Simulation summary

When Nb5RuSiGe in Pmm2 (1 + 1 superlattice) is calculated with MACE-MPA-0 (machine-learned potential), the volume is 16 Å³/atom. We ran DFT (r2SCAN) on Cs3CuAgI in P4/mmm (1 + 1 superlattice) and found that its formation energy is -0.4 eV/atom.